DFT results

β-MoB2 was studied in RPBE//rev-vdW-DF2 (remark: not checked against measurements), where its harmonic formation free energy at 200 °C equals -0.445 eV/atom, its harmonic formation free energy at 300 °C equals -0.445 eV/atom and its harmonic formation free energy at 400 °C equals -0.445 eV/atom.

MoO(N(CH3)2)* → MoO* + N(CH3)2* on the Mo(111) surface was studied in harmonic transition-state theory on rev-vdW-DF2 (remark: this method missed its lab check on barriers), where its log10(k1/s⁻¹), forward step, T = 200 °C equals 6.6, its log10(k1/s⁻¹), forward step, T = 300 °C equals 7.8, its log10(k1/s⁻¹), forward step, T = 400 °C equals 8.6 and its base-10 logarithm of the per-site reverse rate constant in s⁻¹ at 300 °C and unit coverages equals 9.9.

polar o-Hf0.5Zr0.5O2 co-doped on the cation sublattice with Gd (12.5%) and Ta (12.5%) (zero stress, single Hf12Zr12Gd4Ta4O64 SQS, single domain, axis 1 ∥ long axis, axis 3 ∥ P (fluorite reference)) was studied in DFT-PBEsol (remark: not checked against measurements), where its second-order elastic constant C11 equals 336 GPa, its second-order elastic constant C22 equals 367 GPa, its second-order elastic constant C33 equals 346 GPa, its second-order elastic constant C23 equals 123 GPa, its second-order elastic constant C13 equals 105 GPa and its second-order elastic constant C12 equals 137 GPa.

Within PBEsol on rescaled r2SCAN geometries, an added oxygen atom in amorphous Ti35Si22N43 (in one cell, at the highest saddle of the easiest endless path, with nearby atoms Si 1.83, Ti 1.94, Ti 2.04, Ti 2.13 Å away, without zero-point energy) (remark: not checked against measurements; for H in metallic glasses such barriers are mostly above the measured ones; a learned potential made the glass) is found to have an Ea,perm (per atom, vs. triplet O2 gas) of -1.78 eV and a diffusion activation energy ED of 2.00 eV.

Within r2SCAN+rVV10, the reaction Zn* + 2 F* + HCl(g) → Zn vacancy + ZnFCl(g) + HF(g) at a top Zn atom (originally bonded to 4 F and 1 O) on fluorinated (10-10) facet of wurtzite-phase ZnO carrying 11.9 F per square nanometre (1.34 nm² surface cell) (remark: this method missed its lab check on which materials etch; the surface is metastable, as it has a lower form) is found to have a total reaction energy per atom removed of 2.10 eV.

Within HSE06-D3//r2SCAN+rVV10, SbI3 on the hydroxylated (0001) face of alpha-phase Al2O3 bearing 15.3 bridging OH nm⁻² (undissociated, 0.73 molecules/nm²) (remark: not checked against measurements) is found to have an adsorption energy (negative if bound) of -1.63 eV.

Within scalar-relativistic r2SCAN, the He–Ba pair (neutral atoms, isolated) (for the lowest state found, signed by the polarity of the barium end) is found to have a dipole moment at R = 0.35 Å of 2.56 D, a dipole moment at R = 0.4 Å of 3.05 D, a dipole moment at R = 0.45 Å of 3.13 D, a dipole moment at R = 0.5 Å of 0.94 D, a dipole moment at R = 0.6 Å of 0.20 D and a dipole moment at R = 0.7 Å of 0.24 D.

Within hybrid DFT (HSE06), B on Al's site in wurtzite AlN (space group P63mc) (charge +1, spin 1/2, about Cs symmetry, nucleus: Al with 4 N at 1.86 to 1.88 Å, 1.88 Å from the atom with the most spin, mean of 2 alike) (remark: the isotropic part lacks core polarization) is found to have a smallest-magnitude principal component of A(²⁷Al) of -25.6 MHz, an aluminum-27 A-tensor principal value ranked second by magnitude of -29.0 MHz and an aluminum-27 A-tensor principal value with the largest magnitude of -29.7 MHz.

The etch step (*N)3Si(NH2) + HF(g) + NH3(g) → (*N)2SiF(NH2) + *NH + NH3(g) (HF breaking the Si-N back bond, with NH3 as the proton's relay) on amorphous Si3N4 with 4.3 NH2 and 4.3 NH per nm² (at the Si that starts bonded to N at 1.72, N at 1.75, N at 1.77 and N at 1.77 Å, whose 1.77 Å bond breaks, 1.16 nm² cell) was studied in r2SCAN+rVV10 (remark: one patch of a glass that a learned potential made; one site of one small amorphous model; the surface is metastable, as it has a lower form), where its barrier ZPE correction (referenced to the adsorbed initial state) equals -0.03 eV, its zero-point energy correction to the TS energy with respect to the isolated reactants equals 0.13 eV and its ZPVE correction to ΔE_coads of the two molecules in the pre-reaction state equals 0.16 eV.

the gas-phase dissociative electron attachment e⁻ + CoCp(CO)(NH3) → Co(CO)(NH3) + Cp⁻ was studied in PBE0-D3(BJ)//ωB97X-D3(BJ) (remark: not checked against measurements; the double hybrid and the other functionals disagree; a ground state's spin is unsure), where its Eth (thermochemical, 0 K) equals 1.07 eV.

Within r2SCAN + Landauer transport, Mn at the Σ7 (111) twist grain boundary in fcc Cu (substitutional at Cu site, 2.58 solute atoms/nm²) (remark: this method missed its lab check on pure metals' clean boundaries; the solute changed the boundary's structure; the functionals differ widely on the added resistance; what a magnetic solute adds depends strongly on the functional; may not be converged) is found to have a ΔRA relative to the clean boundary of 0.056 fΩ m², a RA of 0.160 fΩ m², a 1 − T̄ (T̄ = mean electron transmission probability) of 15.2 % and a Landauer conductance divided by cross-sectional area of 0.9465 ×10¹⁵ S/m².

Within r2SCAN+rVV10, a free-standing (010) film of 6 cation layers cut from polar orthorhombic (Pca21) Hf0.5Zr0.5O2 (polar axis c, Hf and Zr in alternate planes, with 1 × (O replaced by 2 Cl) on each face per 27 Å² cell) (remark: not checked against measurements) is found to have an eff. coordination no., cation layer 1 from the surface, avg. of both faces of 6.2, an eff. coordination no., cation layer 2 from the surface, avg. of both faces of 6.8 and an eff. coordination no., cation layer 3 from the surface, avg. of both faces of 6.8.

Within hybrid DFT (HSE06), lithium replacing gallium in wurtzite GaN (most stable geometry for each charge state) (remark: not checked against measurements) is found to have a thermodynamic transition level ε(0/-1) relative to the valence band maximum at a hydrostatic volumetric strain of -1.5% of 0.614 eV, a thermodynamic transition level ε(0/-1) relative to the valence band maximum at a hydrostatic volumetric strain of +1.5% of 0.651 eV, a CTL (0/-1) referenced to the valence band edge, -2% in-plane biaxial strain on (001) of 0.582 eV, a CTL (0/-1) referenced to the valence band edge, +2% in-plane biaxial strain on (001) of 0.571 eV, a defect level E(0/-1) − Ev in the most stable orientation, uniaxially stressed along [100] to -1% strain of 0.600 eV and a defect level E(0/-1) − Ev in the most stable orientation, uniaxially stressed along [100] to +1% strain of 0.630 eV.

the MoCl2(a) + H(a) → MoCl(a) + HCl(a) reaction on the Si-terminated (10-11) slab of hexagonal MoSi2 was studied in RPBE//rev-vdW-DF2 (remark: a bond is so stretched that an adsorbate may be little more than its pieces; the saddle is only one stage's, and another may be higher; the path may not begin at the reactant's pose; DFT didn't follow the whole path), where its Ea relative to separately adsorbed reactants equals 1.21 eV.

Hf2Ni3Si4 (space group Cmce) (r2SCAN structure, axes a < c < b) was studied in r2SCAN + spin-orbit coupling, where its Sharvin conductance per unit area through the (111) plane equals 0.418 ×10¹⁵ S/m².

Ge(GeH3)(SiH3)(OH)–SiH3 + H2O (aqueous Ge–Si cleavage, SiGe cluster model) (in pure water, 3 extra waters treated explicitly, direct reaction without adduct formation, not the most favorable pathway found) was studied in ωB97M-V/SMD//B3LYP-D4 (remark: this method missed its lab check; rough, as a constrained structure stands in for a saddle; ωB97M-V's barriers for Ge and SiGe are far above those from measured etch rates), where its Gibbs free energy of activation ΔG‡ at 25 °C for the greatest climb from the reactants or any previously reached minimum equals 169.7 kJ mol⁻¹.

Within LAK on r2SCAN geometries, an O atom (bonded to 1 Ga and 3 Zn at 1.86 to 2.08 Å) in a-InGaZnO4 at a low density of 5.53 g/cm³ (defect-free, melt-quenched sample 1) (remark: such values missed their lab check; a learned potential made the glass) is found to have a ¹⁷O quadrupole coupling C_Q (eQV_zz/h) of -2.35 MHz.

A Zn atom (bonded to 4 O; 2.33 Å from the defect) at interstitial H (charge -1; as H on metal; nearest metals In at 1.8 Å, In at 2.1 Å, Zn at 2.3 Å, In at 3.2 Å and In at 3.3 Å) in amorphous oxide with a metal composition of In:Ga:Zn = 5:1:3 was studied in DFT (r2SCAN) (remark: not checked against measurements; a learned potential made the glass; usually not the lowest form at this charge; includes a lasting rearrangement of the glass; without the cell's charged background, about 0.2 eV higher per unit of positive charge; with the core hole its sign may differ), where its Zn 1s binding energy shift in the initial-state approximation, relative to the Zn mean in the pristine film equals -0.23 eV and its initial-state chemical shift of the Zn 1s XPS binding energy from the same atom's defect-free value equals 0.15 eV.

Within PBEsol ΔSCF on r2SCAN+rVV10 geometries, a C atom (bonded to H, 2 C and Hf; one of 5 alike) of intact adsorbed HfCp(NMe2)3 on W(110) (clean surface) (adsorbed at an areal density of 0.88/nm²) (remark: not checked against measurements; the hole is probably overscreened in this small cell; a charge-transfer final state, so the main line may lie higher) is found to have a core-level C 1s binding-energy shift (relative to C bonded to H, 2 C and Hf in gaseous HfCp(NMe2)3, after adding the adsorbate-free surface's work function) of 0.12 eV.

Within rev-vdW-DF2//r2SCAN+rVV10, the reaction Ru(CO)* + CO(g) → Ru(CO)2* at the added Ru atom (originally bonded to 3 Ru) on Ru(0001) with an adatom (1.57 nm² cell) (remark: not checked against measurements; a state may be metastable; its electronic state is in doubt) is found to have a ligand uptake energy (negative = exothermic) of -1.75 eV.

Within DFT (r2SCAN), an O atom (bonded to 1 In, 1 Ga and 1 Zn; 2.87 Å from the defect) at an O vacancy holding one H (charge +1; as H on metal; the missing O was bonded to 2 In, 1 Ga and 1 Zn; nearest metals In at 2.1 Å, In at 2.2 Å, Ga at 2.2 Å, Zn at 2.6 Å and Zn at 3.6 Å) in amorphous oxide with a metal composition of In:Ga:Zn = 1:3:2 (remark: not checked against measurements; a learned potential made the glass; without the cell's charged background, about 0.2 eV higher per unit of positive charge; with the core hole its sign may differ) is found to have an O 1s binding energy shift in the initial-state approximation, relative to the O mean in the pristine film of 0.02 eV and an initial-state chemical shift of the O 1s XPS binding energy from the same atom's defect-free value of 0.23 eV.

a tetragonal P42/nmc ZrO2 supercell with substitutional Si clustered on adjacent positions making up 12.5% of the cation sublattice (relaxed lattice, Zr28Si4O64 simulation cell) was studied in DFT-PBEsol (remark: the same calculation in r2SCAN+rVV10 missed its lab check; the tetragonal cell is distorted, and is tetragonal only on average), where its tr(ε^S)/3 (static, relative) equals 36.2, its lowest principal static dielectric constant at constant strain equals 22.2, its median principal value of the static relative permittivity tensor, constant strain equals 36.9 and its maximum principal static dielectric constant, strain-clamped equals 49.5.

Within optB88-vdW//r2SCAN+rVV10, the reaction [C5H9O2]* + Ru(tmm)(CO)3 → [C5H9O2]Ru(tmm)(CO)2* + CO (Ru(tmm)(CO)3 = tricarbonyl(trimethylenemethane)ruthenium) at a full inhibitor layer of pivalic acid (bound by tBuCOOH → C5H9O2* + ½ H2; 3.9 per nm²), less one molecule per cell, on clean TiN(100) (1.78 nm² supercell) (remark: not checked against measurements; from a constrained structure, not a true saddle) is found to have an ETS relative to the separated reactants of 5.20 eV and an Ea from the adsorbed state of 5.78 eV.

Within HSE06 on r2SCAN+rVV10 geometries, rock-salt GaN doped with 25 at.% Dy (cation basis) (unstressed, disorder represented by a single Ga36Dy12N48 quasirandom cell) (remark: this method missed its lab check; 4f levels left out) is found to have a computed band gap (counting any defect levels) of 2.6 eV.